{"compound": "lone Zr ad-atom on Au(111)", "method": "DFT-PBEsol", "remark": "the same calculation in r2SCAN+rVV10 missed its lab check on metal adatoms; the adatom is metastable, as it's lower once it enters or rearranges the surface", "E_ads (vs. isolated atom, negative = bound) [eV]": -5.437}
{"compound": "the gas-phase dissociative ionization e⁻ + AlMe2(SMe) → AlMe2 + SMe⁺ (rearranged) + 2 e⁻", "method": "ωB97M-V//ωB97X-D3(BJ)", "remark": "not checked against measurements", "minimum energy thermochemically required for the reaction at 0 K [eV]": 11.86}
{"compound": "Ir(111) surface with a (2×2) overlayer of O in fcc hollows at 0.25 ML coverage", "system": "band of the skeletal bend at CH bonded to two C and Ru (mixed with the bend of CH bonded to two C and Ru; the 2nd highest in wavenumber of 3 such; one mode per cell) at the reacting site after the step Ru(EtCp)2 → C14H17Ru* + H* (Ru(EtCp)2 dissociates at a C-H bond of an ethyl's CH3), cell covering 1.0 square nanometres", "method": "rev-vdW-DF2", "remark": "such values missed their lab check in r2SCAN+rVV10; the product may have lower forms", "harmonic frequency [cm⁻¹]": 821}
{"compound": "initially bare CoSi2(111), ending in a Si-Co-Si trilayer, after adsorbing 16.4 Cl per nm²", "system": "removal of one surface atom as Co(g), 1.10 nm² cell", "method": "rev-vdW-DF2//r2SCAN+rVV10", "remark": "not checked against measurements; a rebuilt layer, which a real surface needn't reach; an upper bound; r2SCAN+rVV10's magnetism here may be an artefact", "energy cost of removal at the easiest site found, with any ligands abstracted from the surface [eV]": 6.00}
{"compound": "dissociation of adsorbed Al(CH₃) into adsorbed Al and adsorbed CH₃ on Al-terminated Ni₂Al₃(101̄1)", "method": "r2SCAN+rVV10//rev-vdW-DF2", "remark": "this method puts whole depositions too far uphill", "energy of reaction with all species adsorbed separately [eV]": -0.18}
{"compound": "rearranged form of amorphous HfO2 with F, then modified (O replaced by 2 F: 3.3 per nm²)", "system": "recoil ejection of HfF5 from the surface, one trajectory at a recoil energy of 15.99 eV, collective outward-normal kick to HfF₅ including bridging ligands, 1 Hf-O, 1 Hf-F and 4 F-Hf surface bonds, Hf 2.21 Å below the highest atom, 1.19 nm² cell, 0 K", "method": "r2SCAN molecular dynamics", "remark": "may be off, as the trajectory didn't conserve energy well; a learned potential made the glass", "m(HfF₅) within the atomic spheres at t = 15.97 fs [Bohr magnetons]": 0.00, "m(HfF₅) within the atomic spheres at t = 32.35 fs [Bohr magnetons]": 0.00, "m(HfF₅) within the atomic spheres at t = 53.14 fs [Bohr magnetons]": 0.00, "m(HfF₅) within the atomic spheres at t = 72.81 fs [Bohr magnetons]": 0.00, "m(HfF₅) within the atomic spheres at t = 93.38 fs [Bohr magnetons]": 0.00, "m(HfF₅) within the atomic spheres at t = 117.95 fs [Bohr magnetons]": 0.00}
{"compound": "amorphous ternary oxide containing gallium and zinc in a mole ratio of 2 to 1", "system": "O atom (bonded to 2 Ga and 2 Zn; 2.47 Å from the defect) (the higher in coupling of 2 such) at an O vacancy with one H 2.5 Å away (charge -1; as H on metal; the missing O was bonded to 2 Ga and 2 Zn; the metals nearest to the vacant site are Zn at 1.6 Å, Ga at 2.1 Å, Ga at 2.2 Å, Zn at 2.4 Å and Ga at 3.6 Å)", "method": "DFT (r2SCAN)", "remark": "such values missed their lab check; a learned potential made the glass; metals trap two of the electrons", "¹⁷O QCC (C_Q) [MHz]": -2.63, "η_Q": 0.22}
{"compound": "atomic N adsorbed on α-quartz SiO2(10-10) with 7.6 vicinal silanols per nm²", "system": "coverage 0.76 per nm², reacted: NH (with H from the surface, on O)", "method": "RPBE-D3//r2SCAN+rVV10", "remark": "the same calculation in r2SCAN+rVV10 missed its lab check; other products may be lower", "energy of reactive adsorption from the gas phase, negative for exothermic adsorption [eV]": -1.70}
{"compound": "clean Rh(111)", "system": "ordered monolayer of the phosphonic acid C18H39O3P (R-PO(OH)2 → RPO3H* + ½ H2, R = octadecyl), molecules packed at 4.6 per nm², 2 to a cell", "method": "rev-vdW-DF2", "total number of gauche linkages in the tails [per cell]": 0, "average number of bonds to the surface [per molecule]": 2, "average O(molecule)–Rh(surface) bond distance [angstrom]": 2.13}
{"compound": "TiN", "space_group": "#225", "system": "close-packed B-type step (triangular microfacet) on the Ti-terminated (111) surface, unreconstructed, one layer high, from the vicinal (331) surface with terraces 6.0 Å wide, lowest-energy edge termination in PBEsol at midway chemical potentials, whose least coordinated atom is Ti with 3 neighbours, with 0.67 more N atoms per period than the crystal and its terraces would have, for the N atom with 4 neighbours within 2.53 Å", "method": "DFT-PBEsol", "displacement Δz from the ideal bulk site along the outward normal of the vicinal surface [angstrom]": -0.06, "average bond length change relative to bulk [%]": -4.2}
{"compound": "beta-Ga₂O₃", "space_group": "#12", "system": "calcium–aluminum defect pair (Ca_Ga–Al_Ga), charge +1, spin 1, on the Ga site with 6 O at a mean 2.00 Å and the Ga site with 6 O at a mean 2.00 Å, about C1 symmetry, nucleus: Ca with 6 O at 2.12 to 2.31 Å, part of the defect, 2.31 Å from the atom with the most spin", "method": "DD-PBE0 on HSE06 geometries", "remark": "the isotropic part lacks core polarization", "A_iso(⁴³Ca) [MHz]": 2.60, "anisotropic ⁴³Ca hyperfine constant b (A∥ = a + 2b) [MHz]": -0.22}
{"compound": "H₂PO₄⁻-mediated Si–N bond breaking in the Si(NHSiH₃)(NH₂)₂-NHSiH₃ cluster model of silicon nitride in water", "system": "associative attack at 1 molar etchant, with 3 more water molecules included explicitly", "method": "LC-ωPBE-D3(BJ)/SMD//B3LYP-D4", "remark": "this method missed its lab check", "TS3 free energy vs. free reactants (Si-N bond rupture, 25 °C) [kJ/mol]": 1.1, "Gibbs energy ΔG of the post-reactive complex relative to the reactants at infinite separation (25 °C) [kJ/mol]": -34.8}
{"compound": "RuSi", "space_group": "#221", "system": "F randomly substituted for Ru, Ru-site fraction 12%, overall site fraction 6.1/100", "method": "r2SCAN on PBEsol geometries", "remark": "many defects may have changed form on relaxing", "N(E_F) [states/(eV atom)]": 0.22}
{"compound": "antipolar Pbca phase of Hf₀.₅Zr₀.₅O₂ with Sr substituted on 3.12% of the cation sites and 1.56% of the O sites vacant for charge compensation", "system": "0% biaxial strain relative to the polar phase's (111) plane, lowest-energy orientation for this phase, one Zr₁₆Hf₁₅SrO₆₃ SQS cell", "method": "DFT (LDA)", "remark": "not checked against measurements", "energy difference from the polar Pca2_1 film, E − E_film(Pca2_1) [meV per formula unit]": -13.7}
{"compound": "c-BAs", "system": "cadmium at the boron position", "method": "hybrid DFT (HSE06)", "remark": "not converged with the cell's size; a charge may not be stable; not checked against measurements", "(+1/0) CTL above the VBM [eV]": 0.10, "donor ionization energy (+1/0) [eV]": 1.73}
{"compound": "interstitial hydrogen near the interface between Si₄O₅N₂ and Si(001)", "system": "0.0 Å deep in the amorphous Si₄O₅N₂ measured from interface #1, number of Si bonds 1 for charge +1 e and 1 for charge -1 e", "method": "hybrid DFT (HSE06)", "remark": "one site in one model; its rebonding leaves an atom further out short of a bond; this method missed its lab check", "isotropic hyperfine coupling constant A_iso of the 29Si nucleus with the most spin density, charge state 0 [MHz]": -252.9}
{"compound": "monolayer H-WTe2 on a polar monolayer of CuInP2S6", "system": "√3×√3 on 1×1 cells, rotated by 30°, the polar layer strained to fit, as the polar layer's dipole switches from away from H-WTe2 to toward it", "method": "rev-vdW-DF2", "remark": "not checked against measurements; sensitive to the choice of valence shells", "ΔE/A [meV/Å²]": -1.36}
{"compound": "rhombohedral LaAlO3", "space_group": "R-3c", "system": "interstitial H next to interstitial H, charge +2, Ci symmetry, local vibrational mode: the highest of 5, shared by the defect's H and H", "method": "DFT (r2SCAN)", "Δω_harm (H → D at both defect H atoms) [cm⁻¹]": -934.6, "harmonic frequency ratio r = ω(H,H)/ω(D,D) for the doubly deuterated defect": 1.374}
{"compound": "Hf₀.₅Zr₀.₅O₂ with the tetragonal P42/nmc structure", "system": "+3% biaxial strain relative to the polar phase's (101) plane, lowest-energy orientation for this phase, one Hf₁₆Zr₁₆O₆₄ SQS cell", "method": "DFT-PBEsol", "remark": "not checked against measurements; the tetragonal cell is distorted, and is tetragonal only on average", "smallest pseudocubic lattice constant [angstrom]": 5.045, "longest pseudocubic lattice constant [angstrom]": 5.195}
{"compound": "short-circuited Au(001)/KNbO₃(001)/Au(001) capacitor with a tetragonal P4mm film", "system": "single-domain slab of 16 cation layers, bottom plane NbO₂, top plane KO, fcc Au constrained to the slab's in-plane lattice, abrupt contacts, initially downward polarization spontaneously reversed to upward", "method": "r2SCAN+rVV10", "remark": "not checked against measurements; sensitive to the k-mesh; a band edge is near the Fermi level in r2SCAN+rVV10, so carriers may spill into the film", "D at the film center [μC/cm²]": 47.3}
{"compound": "K substituting for W in amorphous W₃₆Si₁₄N₅₀", "system": "mean value over the sites sampled", "method": "RPBE on r2SCAN geometries", "remark": "not checked against measurements; a learned potential made the glass; the glass settled further at some sites", "substitutional formation energy referenced to bulk K and bulk W [eV]": 1.79}
{"compound": "Ru", "space_group": "#194", "system": "pair of substitutional titanium (replacing ruthenium) and interstitial nitrogen atoms, separated by 4.29 Å, 1 host atom adjacent to both, 6 Ru around N, 96-site supercell", "method": "PBEsol on rescaled r2SCAN geometries", "remark": "not checked against measurements; may not be converged with the k-mesh", "pair binding energy (positive when binding is favorable) [eV]": -0.007}
{"compound": "aqueous cleavage of the Ga-O bond of Ga(OH)2(H2O)-OIn(OH)2(H2O) (a cluster model of an oxide of In, Ga, Zn or Sn, such as IGZO or ITO) by HF2⁻", "system": "3 extra explicit H2O, [etchant] = 1 M, incoming ligand coordinates to the metal first", "method": "r2SCAN-D4/SMD//B3LYP-D4", "remark": "this method missed its lab check; rough, as its top isn't a saddle; the metal has fewer neighbors than in many solids, so may react far more easily than its film; the metal may hold too few waters; ωB97M-V's barriers on metals are below measured ones; forms with a further bridge, which can be much lower, were left out", "free energy of activation ΔG_act (25 °C, max. rise from reactants or any prior minimum) [kJ/mol]": 39.4, "decadic logarithm of the Eyring–Polanyi rate per bond in s⁻¹ at 25 °C with etchant at 1 mol dm⁻³": 5.9}
{"compound": "beta-SiC", "system": "silver at the silicon position, 3C structure, net charge +1, electron spin 1, approximate point group C3v", "method": "PBEsol on HSE06 geometries", "total spin population on the Ag atoms [electrons]": 0.28, "total spin population on the C atoms [electrons]": 1.53, "total spin population on the Si atoms [electrons]": 0.19}
{"compound": "BaO in the rock-salt structure with Mg occupying 1 of the 16 Ba sites in the cell", "system": "zero-stress R3m structure, a_pc ≤ b_pc ≤ c_pc, single domain, fixed strain, T = 0 K", "method": "r2SCAN+rVV10 with PBEsol's Born charges and ε∞", "remark": "this method missed its lab check; the cell is polar, so this may be a frozen ferroelectric's response", "min. principal dielectric constant (static)": 34.3, "middle principal value of the diagonalised static permittivity tensor": 35.3, "static dielectric constant ε_s (largest principal component)": 35.3}
{"compound": "B absorbed interstitially just beneath the Ti₅Si₃(0001) surface with Si/Ti termination", "system": "B coverage of 2.1 atoms/nm², most favorable site at most 2.15 Å beneath the surface", "method": "rev-vdW-DF2", "frozen-host frequency of the lowest-lying of the three vibrational modes of the boron atom [cm⁻¹]": 532, "ν_mid(B) (middle of 3 modes, fixed host) [cm⁻¹]": 583, "B vib. freq. (fixed host, max. of 3 modes) [cm⁻¹]": 586}
{"compound": "gas-phase reaction Hf(CH3)2Cp2 + SiCl(OSiH3)3 → Hf(CH3)Cp2Cl + Si(CH3)(OSiH3)3", "system": "second reactant: a molecular model of a chloride; surface modeled: silica", "method": "transition-state theory with Eckart tunneling on r2SCAN-D4//ωB97X-D3(BJ)", "remark": "not checked against measurements; part of the path wasn't followed, so the barrier may be higher", "log₁₀ of the rate coefficient in cm³ molecule⁻¹ s⁻¹ at 100 °C in the high-pressure limit": -33.8, "log₁₀ of the rate coefficient in cm³ molecule⁻¹ s⁻¹ at 200 °C in the high-pressure limit": -30.5, "log₁₀ of the rate coefficient in cm³ molecule⁻¹ s⁻¹ at 300 °C in the high-pressure limit": -28.2, "log₁₀ of the rate coefficient in cm³ molecule⁻¹ s⁻¹ at 400 °C in the high-pressure limit": -26.6}
{"compound": "tungsten on the gallium site near the interface of a-Al₂O₃ on a-InGaZnO₄", "system": "at a depth of 0.6 Å in amorphous InGaZnO₄ from interface 2, 5-fold coordinated by O", "method": "hybrid DFT (HSE06)", "remark": "one site in one model", "net spin moment of the cell at charge +3 [Bohr magnetons]": 0.00, "distance from the W atom to its nearest bonded neighbor, O, in the +3 charge state [angstrom]": 1.755, "net atomic charge on the W atom from IAO population analysis, charge state +3 [e]": 2.04}
{"compound": "Pt", "space_group": "#225", "system": "free-standing (111) nanofilm (thickness 1.13 nm), slab of 5 atomic layers, ordered H adlayer (7.5 atoms/nm²) on the top surface", "method": "RPBE on rescaled PBEsol geometries", "density of states at the Fermi energy per conductor atom [states/(eV atom)]": 2.61}
{"compound": "a single Ir adatom at a B step (with a triangular microfacet) of Ag(111)", "method": "transition-state theory on RPBE with r2SCAN+rVV10's prefactor", "remark": "the same calculation in r2SCAN+rVV10 missed its lab check on barriers; the adatom is metastable, as it's lower once it enters or rearranges the surface; functionals disagree on its spin", "hop-over (roll-over) step-descent rate per path at 25 °C [s⁻¹]": 42, "hop-over (roll-over) step-descent rate per path at 100 °C [s⁻¹]": 5900, "hop-over (roll-over) step-descent rate per path at 250 °C [s⁻¹]": 1.6e+06, "hop-over (roll-over) step-descent rate per path at 400 °C [s⁻¹]": 3.6e+07}
{"compound": "amorphous Ga-Zn oxide (Ga:Zn = 1:2)", "system": "O atom (bonded to 1 Ga and 3 Zn; 2.64 Å from the defect) at interstitial H (charge +1; as a hydroxyl; nearest metals Ga at 2.2 Å, Ga at 2.4 Å, Zn at 2.5 Å, Zn at 2.7 Å and Zn at 2.9 Å)", "method": "HSE06 on r2SCAN geometries", "remark": "such values missed their lab check; a learned potential made the glass", "¹⁷O QCC (C_Q) [MHz]": -3.27}
{"compound": "non-crystalline In–Ga–Zn oxide with [In]:[Ga]:[Zn] = 2:3:1", "system": "O atom (bonded to 2 Ga and 1 Zn; 3.33 Å from the defect) at interstitial H (charge +1; as a hydroxyl; nearest metals Ga at 2.5 Å, Ga at 2.6 Å, Ga at 2.6 Å, Zn at 2.7 Å and In at 2.8 Å)", "method": "DFT (r2SCAN)", "remark": "not checked against measurements; a learned potential made the glass; without the cell's charged background, about 0.2 eV higher per unit of positive charge; with the core hole its sign may differ", "O 1s BE shift (initial state only) vs. mean O BE of the defect-free film [eV]": 0.33, "O 1s binding energy shift in the initial-state approximation, relative to the same atom without the defect [eV]": 0.05}